Computed values

formula	symmetry	theory	spin polarisation of the current, negative for the minority spin [%]	lowest plasma frequency of any direction [eV]	highest plasma frequency of any direction [eV]	resistivity times mean free path [10⁻¹⁶ Ω m²]	resistivity times mean free path, along the best axis [10⁻¹⁶ Ω m²]	resistivity times mean free path, along the worst axis [10⁻¹⁶ Ω m²]
Ga3Y4Ca	No. 140	r2SCAN meta-GGA	-10	1.04	1.47	61.7	52.0	98.0
Al3Zn5Ag3	No. 156	r2SCAN meta-GGA	0.00	6.76	7.30	11.2	11.0	11.7
Pd5ZrSi	No. 123	r2SCAN meta-GGA	0.00	2.76	3.01	33.7	32.2	37.0
Mo2C	Pn-3m	r2SCAN meta-GGA	0.00	5.02	5.02	10.1	10.1	10.1